First-principles data

monoclinic C6H5N3OSe (P2_1) (at 6 GPa) was studied in HSE06+D3(BJ), where its computed direct gap Eg,dir equals 2.879 eV.

monoclinic Sc2GeO5 (C2/c) (-1% uniaxial strain along [010]) was studied in HSE06, where its computed direct gap Eg,dir equals 6.231 eV.

1T-platinum disulfide was studied in rMGGAC, where its computed direct gap Eg,dir equals 1.428 eV.

Within evGW0@r2SCAN, tetragonal mercurous iodide (I4/mmm) (-3% biaxial strain in the (001) plane) is found to have a computed direct gap Eg,dir of 3.083 eV.

Within HSE06, Rb2Ag2HfSe4 (C222) is found to have a computed direct gap Eg,dir of 3.059 eV and a median ħω of optical transitions of 6.495 eV.

monoclinic K6Na6BiAs3 (Cm) (on the lattice of K6Na6BiSb3) was studied in HSE06, where its computed direct gap Eg,dir equals 0.313 eV.

rhombohedral ordered Mg0.25Hg0.75S (R3m) (+2% uniaxial strain along [1-100]) was studied in HSE06, where its computed direct gap Eg,dir equals 0.913 eV, its strain energy per atom equals 1.643 meV per atom and its uniaxial stress (tension positive) equals 1.081 GPa.

Within r2SCAN, tetragonal Sc2YAlN4 (P4mm) (on the lattice of Sc2InAlN4) is found to have a computed direct gap Eg,dir of 0.240 eV.

monoclinic Mg2Cd2ZnSe5 (Cm) was studied in HSE06, where its computed direct gap Eg,dir equals 2.425 eV.

LaLuAl2O6 (P-3m1) (at 5 GPa) was studied in DD-RSH-CAM, where its computed direct gap Eg,dir equals 6.955 eV.

Within M06-SX, α-zinc pyrovanadate (at 3 GPa) is found to have a computed direct gap Eg,dir of 4.640 eV.

Within HSE06, orthorhombic magnesium tetraboride (Pnma) (-1.2% biaxial strain in the (100) plane) is found to have a computed direct gap Eg,dir of 1.108 eV, a hole effective mass (harmonic mean over directions) of 0.238 m0, a strain energy per atom of 3.134 meV per atom and a direction-averaged in-plane stress σip (positive for tension) of -4.686 GPa.

orthorhombic Cd4MgHgSe4Te2 (Pmm2) (at 4.5 GPa) was studied in HSE06, where its computed direct gap Eg,dir equals 1.323 eV.

tetragonal fluorine (I4/m) (at 8 GPa) was studied in vdW-DF-cx, where its computed direct gap Eg,dir equals 2.176 eV.

Within LDA, monoclinic C2H9N11O8 (C2/c) is found to have a computed direct gap Eg,dir of 2.840 eV.

Within r2SCAN, tetragonal BaSrCa2Bi2O (I4mm) (on the lattice of BaSrCa2Sb2O) is found to have a computed direct gap Eg,dir of 0.890 eV.

trigonal MgPbSnTe3 (P3m1) (-3% uniaxial strain along [0001]) was studied in rMGGAC (remark: doubtful: the run may have ended in a false, metastable or unconverged electronic or spin state), where its computed direct gap Eg,dir equals 1.004 eV.

orthorhombic GaSCl (Amm2) (+0.75% biaxial strain in the (001) plane) was studied in SCAN+rVV10, where its computed direct gap Eg,dir equals 3.099 eV.

rhombohedral Pt3NiS8 (R-3m) was studied in r2SCAN+rVV10, where its computed direct gap Eg,dir equals 0.520 eV.

Within DD-RSH-CAM, AgH4WNO4 (I-4) is found to have a computed direct gap Eg,dir of 7.445 eV and a median ħω of optical transitions of 13.01 eV.

Within HSE06, tetragonal P3Cl14Br (I4/m) (-1% uniaxial strain along [110]) is found to have a computed direct gap Eg,dir of 2.897 eV.

Within HSE06+D3(BJ), triclinic C6H2B2Cl2Se4 (P-1) (-1% biaxial strain in the (001) plane) is found to have a computed direct gap Eg,dir of 3.893 eV.

In2Si2S5O (Cm) (on the lattice of Al2Si2S5O) was studied in DD-r2SCANH, where its computed direct gap Eg,dir equals 2.599 eV.

Within PBEsol, tetragonal LiZn2SbSe4 (I-42m) is found to have a computed direct gap Eg,dir of 1.316 eV.